Simulation summary

## gaseous B(CH2Ph)Cl2⁺, doublet, cation of: (benzyl)dichloroborane
ωB97X-D3(BJ) results
B-C distance (center to ligand): 1.613 Å
shortest B-Cl distance (center to ligand): 1.720 Å
longest B-Cl distance (center to ligand): 1.737 Å
smallest C-B-Cl angle: 118 degrees
largest C-B-Cl angle: 121 degrees
Cl-B-Cl angle: 121 degrees

## the transition state of the gas-phase protolysis B(CH3)3 + HCl → BCl(CH3)2 + CH4, singlet path
ωB97X-D3(BJ) results
B-C distance (breaking bond): 1.73 Å
B-C Mayer bond order (breaking bond): 0.81
H-Cl distance (breaking bond): 1.54 Å
H-Cl Mayer bond order (breaking bond): 0.48
B-Cl distance (forming bond): 2.23 Å
B-Cl Mayer bond order (forming bond): 0.56

## gaseous BMe3
PBE0-D3(BJ) results
B-C distance (centre to ligand): 1.568 Å
intrinsic atomic orbital charge on the central B: 0.41 e
Bader charge on the central B: 2.01 e

## gaseous BMe2(OH), name: hydroxydimethylborane
ωB97X-D3(BJ) results
B-C distance (center to ligand): 1.576 Å
B-O distance: 1.370 Å
C-B-C angle: 122 degrees
smallest C-B-O angle: 117 degrees
largest C-B-O angle: 121 degrees

## gaseous BMe3(SMe2)
PBE0-D3(BJ) results
B-C distance (centre to ligand): 1.613 Å
B-S distance (centre to ligand): 2.051 Å
intrinsic atomic orbital charge on the central B: 0.09 e
Bader charge on the central B: 1.88 e

## protolytic elimination of CH4 from B(CH3)3 + HCOOH to form B(CH3)2(OCHO) in the gas phase
ωB97X-D3(BJ) results
B-C distance (reacting bond in the first reactant): 1.58 Å
B-C Mayer bond order (reacting bond in the first reactant): 1.19
Hirshfeld charge on the B in the first reactant: 0.20 e
H-O distance (reacting bond in the second reactant): 0.97 Å
H-O Mayer bond order (reacting bond in the second reactant): 0.95

## gaseous BMe2(NCO)⁻, doublet, anion of: (isocyanato)dimethylborane
ωB97X-D3(BJ) results
remark: the ion is at best metastable
B-C distance (center to ligand): 1.611 Å
B-N distance: 1.383 Å
C-B-C angle: 117 degrees
smallest C-B-N angle: 120 degrees
largest C-B-N angle: 123 degrees

## gaseous BMe(NEtMe)⁺, singlet, cation of: (ethylmethylamido)(methyl)boron
ωB97X-D3(BJ) results
B-C distance (center to ligand): 1.504 Å
B-N distance: 1.320 Å
C-B-N angle: 177 degrees